DFT results

LiRbS [P42/mmc] | HSE06 | formation enthalpy: -0.87 eV per atom
ZrAuGa [F-43m], +0.75% uniaxial strain parallel to [001] | PBEsol on HSE06 bands with spin–orbit coupling | μ_n (directional avg., T = 300 K): 415.5 cm²/Vs | electron mobility parallel to the applied stress at 300 K: 443.6 cm²/Vs | electron mobility μ_e at 300 K averaged over directions normal to the stress axis: 401.4 cm²/Vs
Mo2ZnC [P-6m2] | HSE06 | theoretical band gap: 0.00 eV
MgZrRhIn [F-43m] | HSE06 (remark: doubtful: it includes the strain energy of another functional's geometry) | formation enthalpy: -0.50 eV per atom
MnTa2O6 [C2/m] | r²SCAN50 | largest atomic spin magnetic moment: 4.682 μB
Mo2AlRh [Cmmm], lattice parameters set to Mo2IrRh values | MS-PBEl | average DOS within approximately ±0.2 eV of the Fermi level: 0.708 states/eV per atom | mean magnitude of the group velocity on the Fermi surface: 3.875 10⁵ m/s
ScAuAg [I4mm], +1% uniaxial strain parallel to [110] | HSE06 | average DOS within approximately ±0.2 eV of the Fermi level: 0.284 states/eV per atom | mean magnitude of the group velocity on the Fermi surface: 6.788 10⁵ m/s | energy difference ΔE with respect to the unstrained lattice: 1.129 meV per atom | tension-positive uniaxial stress: 1.888 GPa
Ba3OS2 [P-3m1], +0.8% uniaxial strain along [1-100] | LAK | theoretical band gap: 2.62 eV